Q: What does HSE06 + spin-orbit coupling give for n-type carriers in fersmite (CaNb2O6) (remark: The electrons are so heavy that they may hop rather than move in bands, which the calculation assumes)?
A: The highest power factor over relaxation time (300 K) is 14 ×10¹⁰ W/(m K² s), the highest power factor over relaxation time (600 K) is 18 ×10¹⁰ W/(m K² s) and the highest power factor over relaxation time (900 K) is 19 ×10¹⁰ W/(m K² s).

Q: What does r2SCAN + spin-orbit coupling give for hole carriers in Bi2AsS2 [C2/m] (remark: The undoped crystal's own electrons and holes change the coefficient by 10 μV/K or more up to 10¹⁹ per cm³ at 300 K, up to 10¹⁹ at 600 K and up to 10²⁰ at 900 K, and the second set's often at heavier doping and lower temperature too. Those values, of which some even have their sign reversed, hang on the gap, and on giving electrons and holes the same relaxation time. r2SCAN usually makes a gap too narrow. HSE06 gives these bands a gap of 0.12 eV)?
A: The highest power factor over relaxation time (with a coefficient of at least 100 microvolt per K, 600 K) is 5.0 ×10¹⁰ W/(m K² s).

Task: estimate the HSE06 + spin-orbit coupling result for holes in Ag2AlBS4 [I-4].
Answer: highest power factor over relaxation time (300 K) 19 ×10¹⁰ W/(m K² s), highest power factor over relaxation time (600 K) 46 ×10¹⁰ W/(m K² s) and highest power factor over relaxation time (900 K) 58 ×10¹⁰ W/(m K² s)

Task: estimate the HSE06 + spin-orbit coupling result for electrons in LuCuSn [P63mc].
Answer: highest power factor over relaxation time (300 K) 1.1 ×10¹⁰ W/(m K² s), highest power factor over relaxation time (600 K) 4.6 ×10¹⁰ W/(m K² s) and highest power factor over relaxation time (900 K) 10 ×10¹⁰ W/(m K² s)

Q: What does HSE06 + spin-orbit coupling give for hole carriers in ZnBeS2 [Cm]?
A: The highest power factor over relaxation time (with a coefficient of at least 100 microvolt per K, 300 K) is 6.1 ×10¹⁰ W/(m K² s).

Q: What does HSE06 + spin-orbit coupling give for hole carriers in rosiaite-type PbSb2O6?
A: The highest power factor over relaxation time (with a coefficient of at least 100 microvolt per K, 600 K) is 22 ×10¹⁰ W/(m K² s).

Task: estimate the r2SCAN + spin-orbit coupling result for n-type carriers in DyCl3 [Cmcm].
Answer: highest power factor over relaxation time (300 K) 4.8 ×10¹⁰ W/(m K² s), highest power factor over relaxation time (600 K) 13 ×10¹⁰ W/(m K² s) and highest power factor over relaxation time (900 K) 25 ×10¹⁰ W/(m K² s)

Task: estimate the r2SCAN + spin-orbit coupling result for holes in Cu2ZnSiSe4 [I-42m] (remark: The undoped crystal's own electrons and holes change the coefficient by 10 μV/K or more up to 10¹⁸ per cm³ at 900 K, and the second set's often at heavier doping and lower temperature too. Those values hang on the gap, and on giving electrons and holes the same relaxation time. r2SCAN usually makes a gap too narrow. HSE06 gives these bands a gap of 1.50 eV).
Answer: highest power factor over relaxation time (with a coefficient of at least 100 microvolt per K, 300 K) 10 ×10¹⁰ W/(m K² s)